Calculated properties

Formula  Symmetry  System  experiment  Theory  Remark  Result
Ni2Ga2Al  P-3m1  -  -  r²SCAN  -  incompressibility 145 GPa
Li2Sr2Mg2SiTe3  P-3m1  -  -  r²SCAN  -  crystal density 3.82 g/cc; energy relative to competing phases 45 meV per atom; cohesive energy Ec 3.36 eV atom⁻¹
CuAlSi2N4  I-4  -  -  DD-r²SCANH with spin-orbit coupling  -  DD-r2SCANH minimum direct gap minus fundamental gap 0.60 eV
YPt2B2C (yttrium platinum borocarbide)  I4/mmm  -  band gap = 0 eV (LuNi2B2C type, a metal, no gap)  r²SCAN  -  calculated VBM–CBM gap 0.00 eV
double perovskite barium magnesium tungstate  Fm-3m  -  -  r²SCAN  -  ε∞ 4.23; lowest optical phonon frequency at Γ 123 cm^-1; highest optical phonon frequency for q → 0 including the nonanalytic term 810 cm^-1
NiAs-type platinum monobismuthide(10-10) surface  P6_3/mmc  -  -  r²SCAN  -  H2S adsorption energy ΔE_ads in the molecular state from r2SCAN -0.22 eV
NbO(AsO4)  P4/n  -  -  DD-r²SCANH with spin-orbit coupling  -  calculated VBM–CBM gap 5.92 eV
Rb3AuIn8  I-4m2  -  -  r²SCAN+rVV10  -  volume per atom 32.4 Å³/atom
KCa3Ni3Ru6P9  Fmmm  -  -  r²SCAN  -  heat of formation -0.88 eV atom⁻¹
calcium-ferrite-type CaGa2O4(100) surface  -  -  -  r²SCAN  -  IP 4.36 eV
LaZnSbO  P4/nmm  -  -  r²SCAN+rVV10  -  incompressibility 69 GPa
Na3Li3BeS4  P63mc  -  -  HSEsol  -  volume per atom 16.9 Å³/atom
TlCu16B15S32  P-4  -  -  B3LYP  -  calculated VBM–CBM gap 2.88 eV
Ti3Pd2Te  I4/mmm  -  -  r²SCAN  -  crystal density 6.72 g/cc; energy relative to competing phases 92 meV per atom; cohesive energy Ec 4.65 eV atom⁻¹; density of states at the Fermi energy 0.57 per eV per atom
Hg36O35(O3)  C2  -  -  HSE  -  net magnetization 0.00 Bohr magnetons per atom
Ca6NiAu5  P4/mmm  -  -  r²SCAN  -  heat of formation -0.65 eV atom⁻¹
PdPtIn2  P4/mmm  (110) surface  -  r²SCAN  -  surface formation energy 0.79 J m-2
Ni3In2Sb  P3m1  -  -  r²SCAN  -  shear modulus μ 53 GPa; Young modulus 138 GPa
ordered Na0.5Li0.5CaLuSiO4F2  P2_1  -  -  r²SCAN  -  crystal density 4.50 g/cc; energy relative to competing phases 62 meV per atom; cohesive energy Ec 6.00 eV atom⁻¹
Fe3Si  Fm-3m  -  formation enthalpy = -93.8 kJ/mol, or -0.243 eV/atom (298 K)  r²SCAN  -  heat of formation -0.20 eV atom⁻¹
Li2Zr3N4  P3m1  -  -  r²SCAN  -  calculated VBM–CBM gap 0.00 eV
CdV7F16(100) surface  Immm  -  -  r²SCAN+U  -  IP 4.24 eV
CuBO2  I-42d  -  -  r²SCAN+U  -  shear modulus μ 91.6 GPa; Young modulus 242 GPa
GdSnI8O23Cl  P1  -  -  r²SCAN+rVV10  the magnetic order is undecided  max. atomic moment 6.84 μ_B; saturation magnetisation μ_0M_s 0.15 T; FM stabilisation energy against the most favourable competing order 0.0 meV per magnetic atom